Calculated properties

| crystal | symmetry | case | measured | method | result |
|---|---|---|---|---|---|
| trigonal ordered In0.5Al0.5Sb | P3m1 | - | - | PBE+D3(BJ) | bulk modulus B_0 47 GPa |
| body-centered tetragonal zinc monoxide | - | - | ZnO (P63mc): band gap = 3.4 eV (298 K) | HSE06@PBE | computed VBM–CBM gap 2.49 eV |
| cubic lanthanum aluminium oxide | Pm-3m | uniaxial strain ε = -1.5% along [111] | unstrained LaAlO3 (amorphous): band gap = 5.6 eV | HSE06@PBE | computed VBM–CBM gap 5.15 eV |
| Mo2CoNi | Pmmm | - | - | PET-OMat-S (machine-learned potential) | polycrystalline shear modulus in the Voigt-Reuss-Hill approximation 102.6 GPa; modulus of elasticity (Hill average) 269.2 GPa; Hill-averaged Poisson ratio 0.312; aggregate compressional wave velocity V_P 6.164 km/s; polycrystalline shear wave velocity 3.223 km/s; elastic Debye temperature θ_D 456.4 K |